Sn₄P₅N₃ [R3] | r2SCAN+rVV10 (remark: doubtful: it includes the strain energy of another functional's geometry) | mixing energy relative to SnN₂ and SnP₂ in the Pa-3 structure 84.30 meV atom⁻¹